Formula; Space group; System; Method; Remark; Result
ScSi; Pnma; (001) facet, t_film = 5.3 Å; hybrid DFT (HSE06); -; N(E) within ~0.2 eV of EF 0.665 states/eV per atom
CaYPS; R3m; -; TASK; doubtful; electron effective mass 0.34 m0